Simulation summary

Crystal  System  Theory  ⟨Ga–N⟩ [angstrom]  Closest intermolecular H···H contact [angstrom]  Shortest intermolecular d(C···H) [angstrom]  Closest intermolecular C···C contact [angstrom]  Shortest intermolecular d(Ga···C) [angstrom]
solid Ga(iPr-guan)2H  molecular crystal, space group P21/c, 4 formula units per primitive cell, hypothetical packing copied from the Al analogue  rev-vdW-DF2  2.074  2.13  2.78  3.48  4.13